{"formula": "Al2Ga2N3As", "sg": "P1, no. 1", "case": "Si_As (next to 1 Al and 3 Ga), 1-in-4 replacement", "xc": "SOGGA", "remark": "doubtful: it includes the strain energy of another functional's geometry", "substitution energy [eV]": 0.5}
{"formula": "Sr3SiCl2(0 1 0) slab", "sg": "Immm, no. 71", "case": "film 13.2 angstroms in thickness", "xc": "DFT (LDA)", "remark": "doubtful: it includes the strain energy of another functional's geometry", "surface energy [J/m2]": 0.2}
{"formula": "CdAg2SiSSe3(0 1 0) slab", "sg": "Cm, no. 8", "case": "film 12.2 angstroms in thickness", "xc": "DFT (LDA)", "electron affinity [eV]": 4.9}
{"formula": "MnP-type PdSi", "sg": "Pnma", "xc": "MACE-MPA-0 (machine-learned potential)", "shear modulus (Hill average) [GPa]": 60.49, "Young's modulus (Hill average) [GPa]": 159.3, "Poisson's ratio (Hill average)": 0.317, "longitudinal speed of sound in a polycrystal [km/s]": 5.449, "transverse speed of sound in a polycrystal [km/s]": 2.823, "elastic Debye temperature [K]": 383.9}
{"formula": "CrWV3(0 0 1) slab", "sg": "C2/m, no. 12", "case": "film 11.7 angstroms in thickness", "xc": "N12", "density of states within about 0.2 eV of the Fermi level [states/eV per atom]": 1.045}
{"formula": "hexagonal CdTe(10-10) slab", "case": "film 4.0 angstroms in thickness", "xc": "PET-OMat-S (machine-learned potential)", "surface energy [J/m2]": 0.2}
{"formula": "Mo3Se4", "sg": "R-3, no. 148", "case": "B_Se (3-fold site), 1-in-16 replacement", "xc": "DFT (LDA)", "remark": "doubtful: it includes the strain energy of another functional's geometry", "substitution energy [eV]": 3.4}
{"formula": "Tl2PdFBr3", "sg": "Amm2", "case": "S substituting for Br (site 1 of 2), 1 in 12", "xc": "rVV10", "remark": "doubtful: the moment doesn't fit the electron count, so bands are partly filled on this k-mesh", "net spin moment of the cell [μB]": 0.631, "largest spin moment on one atom [μB]": 0.236}